{"compound": "trigonal Ba3CaIr2O8", "space_group": "P-3m1, No. 164", "method": "LDA", "magnetic moment per atom [μB/atom]": 0.00}
{"compound": "tetragonal ScMn2Ga4", "space_group": "I4/mmm, No. 139", "method": "r2SCAN", "magnetic moment per atom [μB/atom]": 0.81}
{"compound": "cubic WRu", "space_group": "Pm-3m, No. 221", "method": "r2SCAN", "magnetic moment per atom [μB/atom]": 0.57}
{"compound": "TiMoWO9", "space_group": "P4mm", "method": "PBEsol", "magnetic moment per atom [μB/atom]": 0.16}